r²SCAN run on ZrTaSi2 (P4/mmm) finished: D(E) averaged from about 0.2 eV below to about 0.2 eV above E_F = 0.485 states/eV per atom, avg. Fermi velocity v_F = 5.027 10⁵ m/s, G_Hill = 63.95 GPa, Hill Young's modulus E_H = 166.4 GPa, C11 = 218.9 GPa, C12 = 150.9 GPa
PW91 run on Zr4WSi5 (R-3m, rhombohedral), at 6 GPa finished: D(E) averaged from about 0.2 eV below to about 0.2 eV above E_F = 0.374 states/eV per atom
PBEsol run on MnP-type FeAs (Pnma), +1.6% biaxial strain in the (001) plane (remark: doubtful) finished: D(E) averaged from about 0.2 eV below to about 0.2 eV above E_F = 0.372 states/eV per atom, E_strained − E_unstrained = 5.974 meV per atom
r²SCAN+rVV10 run on Janus MoSSe (P3m1, trigonal), in the unit cell of GeSSe (remark: doubtful) finished: D(E) averaged from about 0.2 eV below to about 0.2 eV above E_F = 0.400 states/eV per atom